{"compound": "AlP", "space_group": "Imm2, orthorhombic", "system": "Ge-on-P substitution (Ge_P), +0.8% biaxial strain in the (110) plane, 1/16 doping", "method": "WC", "calculated largest energy gap near the Fermi level [eV]": 1.095, "calculated highest occupied to lowest unoccupied eigenvalue gap [eV]": 0.000, "expt.": "undoped AlP (F-43m): band gap 2.52 eV"}
{"compound": "ordered Cd0.5Hg0.5S (11-20)", "space_group": "P3m1, trigonal", "system": "8.3 Å thick film", "method": "PBEsol", "average nearest-neighbor distance [Å]": 2.477, "film thickness measured between the outermost atomic centers [Å]": 6.601, "minimum atomic pair distance r_min [Å]": 2.445}
{"compound": "NiPtGe2 (010)", "space_group": "Pmc2_1, orthorhombic", "system": "6.0 Å thick film", "method": "PBEsol", "electronic density of states near the Fermi level (within about 0.2 eV) [states/eV per atom]": 0.632}
{"compound": "rocksalt RbF (001)", "space_group": "Fm-3m, cubic", "system": "17.2 Å thick film", "method": "HSE06@PBE", "calculated smallest direct gap [eV]": 6.863, "expt.": "bulk RbF (Fm-3m): band gap 10.4 eV"}
{"compound": "HfZrSi2O8", "space_group": "I-4", "system": "neutral Zr vacancy, 60-atom cell", "method": "LDA", "cell spin magnetic moment [μ_B]": 3.998, "maximum local spin moment [μ_B]": 0.364}
{"compound": "MnS", "space_group": "R-3m, rhombohedral", "system": "Cu-on-Mn substitution (Cu_Mn), substitution level 1/14", "method": "PBEsol", "remark": "doubtful", "substitutional energy [eV]": 0.56}
{"compound": "LiCuGa2S4", "space_group": "I-42m", "system": "neutral Ga vacancy, 32-atom cell", "method": "LDA", "calculated largest energy gap near the Fermi level [eV]": 1.220, "calculated highest occupied to lowest unoccupied eigenvalue gap [eV]": 0.000}
{"compound": "ordered Ga0.5Al0.5P0.5Sb0.5", "space_group": "R3m, rhombohedral", "system": "neutral P vacancy (V_P), periodic cell with 28 atoms", "method": "PBE", "average nearest-neighbor outward relaxation at the defect site [Å]": -0.529, "largest displacement of a host atom [Å]": 2.060}
{"compound": "Li2S", "space_group": "Immm", "system": "under +3.6% of biaxial strain in the (110) plane", "method": "HSE06@PBE", "calculated largest energy gap near the Fermi level [eV]": 4.208, "calculated highest occupied to lowest unoccupied eigenvalue gap [eV]": 4.208}
{"compound": "NbBiS2Se2", "space_group": "Pm, monoclinic", "method": "PBE+D3(BJ)", "unit-cell edge length a [Å]": 5.706, "b-axis length [Å]": 3.673, "c [Å]": 6.923, "ρ_calc [g/cm3]": 5.999, "average nearest-neighbor distance [Å]": 2.524, "conventional-cell β [degrees]": 91.80}
{"compound": "HfSi3O8", "space_group": "Immm, orthorhombic", "method": "r2SCAN", "ΔE_f [eV atom⁻¹]": -2.99}
{"compound": "NbMo3As4", "space_group": "Pm", "system": "P substituting for As (site 1 of 4), under -1% of biaxial strain in the (001) plane (on the ordered crystal's own axes), 1 in 16", "method": "PBEsol", "electronic density of states near the Fermi level (within about 0.4 eV) [states/eV per atom]": 0.568}